First-principles data

Crystal  Space group  Method  Electron effective mass for density of states calculations [m_0]  Effective DOS Nc (T = 300 K) [cm^-3]  Energy separation to the next conduction band of the same spin [eV]  Effective mass (holes) [m_0]  Hole density-of-states effective mass [m_0]  Valence-band effective DOS at 300 K [cm^-3]
Rb2ReBr5Cl  I4mm  r2SCAN+rVV10  2.6  1e+20  0.11  1.9  3.0  1.3e+20